Computed values

hybrid DFT (HSE06) predicts that a Fe-for-vanadium substitution in orthorhombic SrV2O5 in Pmmn, orthorhombic (substituted fraction x = 1/8) has a theoretical widest gap near the Fermi level of 1.429 eV, a theoretical gap between filled and empty levels of 0.168 eV, a net spin moment of the cell of 3 μB and a largest spin moment on one atom of 4.036 μB. hybrid DFT (HSE06) gives the (100) surface of monoclinic Ca5LaN4 in C2/m, monoclinic (22.7 Å thick) (remark: doubtful: it includes the strain energy of another functional's geometry) a surface energy of 0.59 J/m2. DFT (r2SCAN) predicts that orthorhombic Cu2InAlO4 in Imm2, orthorhombic has a lattice constant a of 3.057 Å, a lattice constant b of 22.77 Å and a lattice constant c of 5.408 Å. DFT (PBEsol) gives the (110) surface of NiVO4 in C2/c (9.0 Å film) (remark: doubtful: the gap is so narrow that the bands may be crossed or inverted) a theoretical band gap of 0.06 eV.